Computed values

[r²SCAN+rVV10] Ta2N2Se (P-3m1), (0001) surface, another cut: surface energy per unit area = 0.8 J m⁻²